Simulation summary

HSE06 on r2SCAN geometries predicts that an In atom (bonded to 6 O at 2.06 to 2.41 Å) (the lower in coupling of 2 such) in amorphous In-Ga-Zn oxide (In:Ga:Zn = 3:2:1) (defect-free, quenched sample 4) (remark: such values missed their lab check, which had only other elements; a learned potential made the glass) has a C_Q (e²qQ/h) of ¹¹⁵In of -318 MHz.
LAK on r2SCAN geometries gives an In atom (bonded to 5 O; 3.55 Å from the defect) at an O vacancy (charge +2; the missing O was bonded to 3 Ga; nearest metals Ga at 2.0 Å, Ga at 2.2 Å, Ga at 2.3 Å, Ga at 3.2 Å and In at 3.5 Å) in a-In-Ga-O (cation ratio In:Ga = 1:1) (remark: such values missed their lab check, which had only other elements; a learned potential made the glass) a C_Q (e²qQ/h) of ¹¹⁵In of 247 MHz.
HSE06 on r2SCAN geometries predicts that an In atom (bonded to 5 O; 3.82 Å from the defect) at an O vacancy holding one H (charge +1; as H on metal; the missing O was bonded to 2 In and 1 Ga; nearest metals Ga at 2.0 Å, In at 2.3 Å, In at 2.7 Å, Zn at 3.7 Å and Ga at 3.8 Å) in amorphous multicomponent oxide with In, Ga and Zn cations in a mole ratio of 10:1:1 (remark: such values missed their lab check, which had only other elements; a learned potential made the glass) has a C_Q (e²qQ/h) of ¹¹⁵In of 249 MHz.
r2SCAN meta-GGA gives an In atom (bonded to 5 O at 2.08 to 2.22 Å) (the lower in coupling of 2 such) in a-In-Zn-O (cation ratio In:Zn = 5:1) (pristine, quenched model 5) (remark: such values missed their lab check, which had only other elements; a learned potential made the glass) a C_Q (e²qQ/h) of ¹¹⁵In of 242 MHz and a quadrupolar asymmetry parameter η$_{Q}$ of 0.29.
LAK on r2SCAN geometries predicts that an In atom (bonded to 6 O; to 5 O without the defect; 3.68 Å from the defect) at interstitial H (charge -1; as H on metal; nearest metals In at 1.9 Å, In at 1.9 Å, In at 2.5 Å, In at 3.1 Å and In at 3.4 Å) in a-In-Zn-O (cation ratio In:Zn = 2:1) (remark: such values missed their lab check, which had only other elements; a learned potential made the glass; the structure isn't a minimum in HSE06; usually not the lowest form at this charge; includes a lasting rearrangement of the glass; the sign means little, as η is near 1) has a C_Q (e²qQ/h) of ¹¹⁵In of -126 MHz.
r2SCAN meta-GGA gives an In atom (neighbours O at 2.11, 2.11, 2.14, 2.15 and 2.28 Å; nearest metal Zn at 3.05 Å; 2.43 Å from the defect) at an O vacancy (charge +2; the missing O was bonded to 2 In and 2 Zn; nearest metals In at 2.4 Å, In at 2.4 Å, Zn at 2.5 Å, Zn at 2.5 Å and Zn at 2.8 Å) in a-In-Zn-O (cation ratio In:Zn = 1:2) (remark: such values missed their lab check, which had only other elements; a learned potential made the glass; includes a lasting rearrangement of the glass) a C_Q (e²qQ/h) of ¹¹⁵In of 309 MHz and a quadrupolar asymmetry parameter η$_{Q}$ of 0.10.
HSE06 on r2SCAN geometries predicts that an In atom (bonded to 4 O and 1 H; to 6 O without the defect; 1.95 Å from the defect) at an O vacancy holding two H (charge 0; as two H on metals; the missing O was bonded to 2 In and 1 Ga; nearest metals Ga at 1.9 Å, In at 2.0 Å, In at 2.1 Å, In at 3.4 Å and In at 3.8 Å) in a-In-Ga-O (cation ratio In:Ga = 2:1) (remark: such values missed their lab check, which had only other elements; a learned potential made the glass; the structure isn't a minimum in HSE06; includes a lasting rearrangement of the glass) has a C_Q (e²qQ/h) of ¹¹⁵In of -290 MHz.
HSE06 on r2SCAN geometries predicts that an In atom (bonded to 4 O; to 5 O without the defect; 3.89 Å from the defect) at interstitial H (charge -1; as a hydroxyl; nearest metals In at 2.6 Å, In at 2.6 Å, In at 2.9 Å, In at 3.2 Å and In at 3.5 Å) in a-In-Ga-O (cation ratio In:Ga = 3:1) (remark: such values missed their lab check, which had only other elements; a learned potential made the glass; metals trap two of the electrons, and in HSE06 such forms are almost never as stable as charge +1) has a C_Q (e²qQ/h) of ¹¹⁵In of -284 MHz.
r2SCAN meta-GGA predicts that an In atom (bonded to 6 O at 2.08 to 2.34 Å) in amorphous multicomponent oxide with In, Ga and Zn cations in a mole ratio of 1:2:1 (pristine, quenched model 6) (remark: such values missed their lab check, which had only other elements; a learned potential made the glass) has a C_Q (e²qQ/h) of ¹¹⁵In of 208 MHz and a quadrupolar asymmetry parameter η$_{Q}$ of 0.66.
HSE06 on r2SCAN geometries gives an In atom (with a share of the trapped electrons; neighbours O at 2.07, 2.13 and 2.21 Å; nearest metal In at 2.84 Å; 1.78 Å from the defect) at an O vacancy with one H 4.2 Å away (charge -1; as H on metal; the missing O was bonded to 2 In and 1 Zn; the metals nearest to the vacant site are In at 1.6 Å, In at 1.8 Å, Zn at 2.2 Å, Zn at 2.6 Å and In at 3.4 Å) in low-density a-InGaZnO$_{4}$ (ρ = 5.24 g/cm³) (remark: such values missed their lab check, which had only other elements; a learned potential made the glass; metals trap two of the electrons, and in HSE06 such forms are almost never as stable as charge +1) a C_Q (e²qQ/h) of ¹¹⁵In of 214 MHz and a quadrupolar asymmetry parameter η$_{Q}$ of 0.78.
HSE06 on r2SCAN geometries gives an In atom (bonded to 6 O; 2.87 Å from the defect) at interstitial H (charge -1; as a hydroxyl; nearest metals Ga at 2.4 Å, Ga at 2.5 Å, Ga at 2.6 Å, Ga at 2.6 Å and In at 2.8 Å) in a-In-Ga-O (cation ratio In:Ga = 1:2) (remark: such values missed their lab check, which had only other elements; a learned potential made the glass; metals trap two of the electrons, and in HSE06 such forms are almost never as stable as charge +1; includes a lasting rearrangement of the glass; the sign means little, as η is near 1) a C_Q (e²qQ/h) of ¹¹⁵In of -127 MHz.
r2SCAN meta-GGA predicts that an In atom (neighbours O at 2.15, 2.19, 2.20, 2.24 and 2.28 Å; H at 1.91 Å; nearest metal Zn at 3.14 Å; 1.91 Å from the defect) at an O vacancy holding two H (charge +2; as one H on metal and a hydroxyl; the missing O was bonded to 3 In; nearest metals In at 1.9 Å, In at 2.3 Å, In at 2.7 Å, Zn at 3.3 Å and Zn at 3.4 Å) in a-In-Zn-O (cation ratio In:Zn = 1:1) (remark: such values missed their lab check, which had only other elements; a learned potential made the glass; includes a lasting rearrangement of the glass; the sign means little, as η is near 1) has a C_Q (e²qQ/h) of ¹¹⁵In of -131 MHz and a quadrupolar asymmetry parameter η$_{Q}$ of 0.98.